Within r2SCAN molecular dynamics, the recoil ejection of SiH from the surface of surface formed when 3.4 H atoms per nm² are added to clean Si(100) with p(2×2) dimer buckling (9.649 eV of recoil energy imparted along the outward normal to the entire SiH moiety, attached via 3 Si–Si bonds with its Si lying 1.39 Å beneath the topmost atom, 1.18 nm² simulation cell, 0 K, single run) is found to have a gain in potential energy (at 6.85 fs) of 1.05 eV, a gain in potential energy (at 14.2 fs) of 3.11 eV, a gain in potential energy (at 22.88 fs) of 5.06 eV, a gain in potential energy (at 32.7 fs) of 6.10 eV, a gain in potential energy (at 44.52 fs) of 6.14 eV and a gain in potential energy (at 59.79 fs) of 6.67 eV.
One impact of a neutral 4 eV Xe atom on bare (111) face of Pt (projectile launched 45° from the normal, aimed to miss one top-layer platinum atom by 1.72 Å and another by 1.99 Å, 0 K substrate, depths taken from the highest host atom, negative above it) was studied in r2SCAN molecular dynamics (remark: one trajectory, not a mean), where its gain in potential energy (at 1.3 fs) equals -0.06 eV, its gain in potential energy (at 27.2 fs) equals -0.10 eV, its gain in potential energy (at 53.7 fs) equals -0.11 eV, its gain in potential energy (at 80.2 fs) equals -0.03 eV, its gain in potential energy (at 107.3 fs) equals 0.36 eV and its gain in potential energy (at 136.7 fs) equals 1.41 eV.
One impact of a neutral 15 eV He atom on bare (100) face of W (incidence: normal, impact parameters: 1.63 Å (first-layer W) and 1.06 Å (W, 1.5 Å deep), slab temperature: 0 K, depth origin: topmost host atom, positive downward) was studied in r2SCAN molecular dynamics (remark: one trajectory, not a mean), where its gain in potential energy (at 16.3 fs) equals 9.08 eV, its gain in potential energy (at 20 fs) equals 7.27 eV, its gain in potential energy (at 23.6 fs) equals 13.02 eV, its gain in potential energy (at 32.7 fs) equals 10.19 eV, its gain in potential energy (at 69 fs) equals 10.24 eV and its gain in potential energy (at 100.7 fs) equals 8.50 eV.
One impact of a neutral 35 eV Ar atom on clean monoclinic HfO₂(1̄11) surface (incident along the normal, aimed at a point 0.1 Å from the highest Hf atom, on a line that passes 1.69 Å from O at the top and 0.10 Å from Hf 0.9 Å below the top, slab at 0 K, depths below the host's highest atom, negative above it) was studied in r2SCAN molecular dynamics (remark: one trajectory, not a mean), where its gain in potential energy (at 32.7 fs) equals 7.22 eV, its gain in potential energy (at 40.7 fs) equals 3.76 eV, its gain in potential energy (at 48.3 fs) equals 5.69 eV, its gain in potential energy (at 55.8 fs) equals 6.94 eV, its gain in potential energy (at 98.2 fs) equals 13.00 eV and its gain in potential energy (at 181.8 fs) equals 12.37 eV.